Simulation summary

Within one-shot HSE06 on r2SCAN+rVV10 orbitals and geometries, a slab model of the orthorhombic Pca21 HfO₂ (001) surface (free-standing, 12 cation layers) (c-axis polarization, per 26 Å² cell: 1 extra F⁻ on the positive side, 1 F in place of O on the negative side) (remark: not checked against measurements; the k-mesh can miss a band edge) is found to have an electron affinity (from the bulk band edge, polarization's positive face) of 1.49 eV and an electron affinity (from the bulk band edge, polarization's negative face) of 1.86 eV. Within r2SCAN+rVV10, a slab model of the orthorhombic Pca21 ZrO₂ (001) surface (free-standing, 2 cation layers) (P ∥ c, 2 H₂O(ads) per face and 1 H⁺ transferred (+ face → − face) per 27 Å² cell) (remark: not checked against measurements; sensitive to the arrangement of H; the k-mesh can miss a band edge) is found to have an electron affinity (from the bulk band edge, polarization's positive face) of 1.84 eV and an electron affinity (from the bulk band edge, polarization's negative face) of 1.48 eV. a slab model of the orthorhombic Pca21 Hf₀.₅Zr₀.₅O₂ (110) surface (free-standing, 8 cation layers) (polar along c, Hf and Zr ordered in alternate layers, after adsorption of 4 H₂O on each face of the 37 Å² cell) was studied in one-shot HSE06 on r2SCAN+rVV10 orbitals and geometries (remark: not checked against measurements; some molecules are loosely bound and turn easily; sensitive to the arrangement of H; the k-mesh can miss a band edge), where its electron affinity (from the bulk band edge, mean of both faces) equals 1.71 eV.